{"formula": "LuGaBr", "sg": "No. 164", "xc": "DFT-r2SCAN", "net magnetic moment [μB/atom]": 0.00}
{"formula": "SrSn4", "sg": "Cmcm", "xc": "DFT-r2SCAN", "net magnetic moment [μB/atom]": 0.00}
{"formula": "BaTeSe2", "sg": "No. 6", "xc": "DFT-r2SCAN", "net magnetic moment [μB/atom]": 0.00}
{"formula": "Ca4ZnO5", "sg": "No. 12", "xc": "DFT-HSE06", "net magnetic moment [μB/atom]": 0.00}
{"formula": "Y5SiSe4", "sg": "No. 87", "xc": "DFT-r2SCAN", "net magnetic moment [μB/atom]": 0.00}
{"formula": "Cu2AsS4", "sg": "I-42m", "xc": "r2SCAN+rVV10", "remark": "the magnetic order is undecided", "net magnetic moment [μB/atom]": 0.08}
{"formula": "ordered Cd0.8Zn0.2Se", "sg": "No. 160", "xc": "r2SCAN+rVV10", "net magnetic moment [μB/atom]": 0.00}
{"formula": "delafossite CuRhO2", "sg": "No. 166", "xc": "DFT-r2SCAN", "net magnetic moment [μB/atom]": 0.00}